Calculated properties

formula & symmetry & case & theory & remark & result \\
\hline
ScHgCsBr$_6$ & No. 149 & - & r2SCAN+rVV10 & - & EFG V$_{zz}$ (Hg) 0.84 ×10²¹ V/m²; electric field gradient asymmetry η at the mercury nucleus 0.00 \\
TiFe4Si3 & P4/mmm & electrons & HSE06 + SOC & - & absolute Seebeck coefficient S(T = 300 K) at doping level N = 1e+18 cm⁻³ -696 uV/K; absolute Seebeck coefficient S(T = 300 K) at doping level N = 1e+19 cm⁻³ -499 uV/K; absolute Seebeck coefficient S(T = 300 K) at doping level N = 1e+20 cm⁻³ -315 uV/K; absolute Seebeck coefficient S(T = 300 K) at doping level N = 1e+21 cm⁻³ -175 uV/K \\
Al$_3$PdIr$_2$Zr$_2$Hf & No. 38 & - & r2SCAN & - & EFG V$_{zz}$ (Hf) 18.0 ×10²¹ V/m²; size of the Hf NMR quadrupolar coupling C$_Q$ 1466 MHz; maximum hafnium nuclear quadrupole resonance (NQR) frequency 314 MHz \\
A-site-ordered perovskite Fe$_4$Cu$_3$LaO$_{12}$ & - & temperature: 300 K & r2SCAN+U & - & percentage of the inverse lifetime of heat-carrying phonons due to four-phonon collisions 3; 100 × κ$_C$/(κ$_P$ + κ$_C$) 4 \\
Al$_3$AuCa$_2$ & No. 194 & - & r2SCAN & - & EFG V$_{zz}$ (Au) 0.71 ×10²¹ V/m²; electric field gradient asymmetry η at the gold nucleus 0.00 \\
Cd$_2$HgO$_3$ & No. 44 & mobile holes (h⁺) & HSE06 + SOC & - & highest power factor normalised by the relaxation time at room temperature 16 ×10¹⁰ W/(m K² s); highest power factor normalised by the relaxation time at 600 K 44 ×10¹⁰ W/(m K² s); highest power factor normalised by the relaxation time at 900 K 67 ×10¹⁰ W/(m K² s) \\
AuCuTi$_2$ & No. 99 & 197Au Mössbauer effect & r2SCAN & - & quadrupole splitting ΔE$_Q$ of Au -1.81 mm/s; EFG V$_{zz}$ (Au) -17.1 ×10²¹ V/m²; electric field gradient asymmetry η at the gold nucleus 0.00 \\
VZnO$_3$F & No. 11 & - & r2SCAN & - & u$_{rms}$(O) along a at 298 K 0.095 Å; square root of the b-axis mean-square displacement of O at 298 K 0.097 Å; √⟨u_c²⟩ of O at 298 K 0.086 Å; u$_{rms}$(F) along a at 298 K 0.084 Å; square root of the b-axis mean-square displacement of F at 298 K 0.095 Å; √⟨u_c²⟩ of F at 298 K 0.111 Å \\
Sn$_3$IrLa$_3$ & No. 12 & 193Ir Mössbauer effect & r2SCAN & - & quadrupole splitting ΔE$_Q$ of Ir 2.29 mm/s; EFG V$_{zz}$ (Ir) 14.8 ×10²¹ V/m²; electric field gradient asymmetry η at the iridium nucleus 0.14 \\
IrFe$_2$ & No. 12 & 193Ir Mössbauer effect & r2SCAN & - & quadrupole splitting ΔE$_Q$ of Ir 0.30 mm/s; EFG V$_{zz}$ (Ir) 1.78 ×10²¹ V/m²; electric field gradient asymmetry η at the iridium nucleus 0.74 \\
CuMnYSi$_2$ & No. 119 & - & r2SCAN & - & magnetic Curie temperature 475 K; T$_{ord}$ (mean field) 634 K; Curie–Weiss temperature 634 K \\
amorphous antimony-tellurium (35 at.% Sb and 65 at.% Te) & - & - & r2SCAN+rVV10 & a learned potential made the glass; the Young's modulus and mean coordination missed their lab checks & average bond length 2.892 Å \\
AlPt$_5$Ge & No. 123 & - & r2SCAN & - & energy of the lowest plasmon mode 21.96 eV; width of the hyperbolic frequency range 0.00 eV \\
Ge3As2P & C2/m & - & r2SCAN + SOC & The undoped crystal's own electrons and holes change the coefficient by 10 μV/K or more up to 10¹⁸ per cm³ at 600 K and up to 10¹⁹ at 900 K, and the second set's often at heavier doping and lower temperature too. Those values hang on the gap, and on giving electrons and holes the same relaxation time. r2SCAN usually makes a gap too narrow. HSE06 gives these bands a gap of 0.98 eV & undoped Seebeck coefficient at room temperature 63 uV/K; undoped Seebeck coefficient at 600 K -26 uV/K \\
BiTe & P-3m1 & electrons & r2SCAN + SOC & The undoped crystal's own electrons and holes change the coefficient by 10 μV/K or more up to 10²⁰ per cm³ at 300 K, up to 10²⁰ at 600 K and up to 10²⁰ at 900 K, and the second set's often at heavier doping and lower temperature too. Those values, of which some even have their sign reversed, hang on the overlap, and on giving electrons and holes the same relaxation time. r2SCAN can close a real gap. HSE06 gives these bands no gap & absolute Seebeck coefficient S(T = 300 K) at doping level N = 1e+18 cm⁻³ 54 uV/K; absolute Seebeck coefficient S(T = 300 K) at doping level N = 1e+19 cm⁻³ 46 uV/K; absolute Seebeck coefficient S(T = 300 K) at doping level N = 1e+20 cm⁻³ -50 uV/K; absolute Seebeck coefficient S(T = 300 K) at doping level N = 1e+21 cm⁻³ -32 uV/K \\
ZrYSb & No. 139 & - & r2SCAN & - & Curie–Weiss temperature 36 K \\